Simulation summary

## rhombohedral Ag₂Zn(CO₃)₂ [R3̄, #148]
r²SCAN results
elastic stiffness C15: 3.3 GPa

## orthorhombic AuCrSnSe₃ [Cmcm, #63]
r²SCAN results
elastic stiffness C44: 19.6 GPa
elastic stiffness C55: 25.5 GPa
elastic stiffness C66: 27.0 GPa

## cubic ScRhIr₆ [Fm3̄m, #225]
r²SCAN results
elastic stiffness C11: 499 GPa
elastic stiffness C12: 214 GPa
elastic stiffness C44: 228 GPa

## monoclinic K₂LiInMo₃O₁₂ [P2₁, #4]
r²SCAN results
elastic stiffness C44: 27.1 GPa
elastic stiffness C55: 16.8 GPa
elastic stiffness C66: 23.4 GPa
elastic stiffness C15: 5.5 GPa
elastic stiffness C25: 5.7 GPa
elastic stiffness C35: 7.7 GPa

## hexagonal LaRh₂Zn₃ [P6/mmm, #191]
r²SCAN results
elastic stiffness C11: 145 GPa
elastic stiffness C12: 91.6 GPa
elastic stiffness C13: 101 GPa
elastic stiffness C33: 208 GPa
elastic stiffness C44: 53.1 GPa

## monoclinic MnFeCl₄ [C2/m, #12]
r2SCAN+U+rVV10 results
elastic stiffness C46: 3.8 GPa

## orthorhombic Sc₂Mo₃Si₄ [Pnma, #62]
r²SCAN results
elastic stiffness C11: 341 GPa
elastic stiffness C12: 84.1 GPa
elastic stiffness C13: 106 GPa
elastic stiffness C22: 337 GPa
elastic stiffness C23: 123 GPa
elastic stiffness C33: 299 GPa

## MgInBi [Pnma]
r2SCAN+rVV10 results
elastic stiffness C44: 12.4 GPa
elastic stiffness C55: 18.4 GPa
elastic stiffness C66: 18.0 GPa

## tetragonal Mg₄AgIn₃ [P4/mmm, #123]
r²SCAN results
elastic stiffness C11: 63.8 GPa
elastic stiffness C12: 35.0 GPa
elastic stiffness C13: 50.9 GPa
elastic stiffness C33: 52.3 GPa
elastic stiffness C44: 17.3 GPa
elastic stiffness C66: 26.5 GPa

## tetragonal MgInGa₂ [P4/mmm, #123]
r²SCAN results
elastic stiffness C11: 70.6 GPa
elastic stiffness C12: 48.2 GPa
elastic stiffness C13: 39.8 GPa
elastic stiffness C33: 82.9 GPa
elastic stiffness C44: 14.0 GPa
elastic stiffness C66: 10.0 GPa

## tetragonal LaPd₆Bi [P4/mmm, #123]
r²SCAN results
elastic stiffness C11: 177 GPa
elastic stiffness C12: 99.3 GPa
elastic stiffness C13: 108 GPa
elastic stiffness C33: 172 GPa
elastic stiffness C44: 51.8 GPa
elastic stiffness C66: 40.7 GPa

## orthorhombic dicalcium manganate [Cmce, #64]
r2SCAN+U results
elastic stiffness C11: 269 GPa
elastic stiffness C12: 110 GPa
elastic stiffness C13: 113 GPa
elastic stiffness C22: 259 GPa
elastic stiffness C23: 89.3 GPa
elastic stiffness C33: 248 GPa